DFT results

At the r²SCAN+rVV10 level, FeNb2S6 in C2/m shows a volume scaling exponent of the magnetic moment of 0.20 and an inverse volume compressibility of 33.6 GPa.
According to DFT (r2SCAN), NiIr2 in P-3m1 has a volume scaling exponent of the magnetic moment of 4.61 and an inverse volume compressibility of 309 GPa.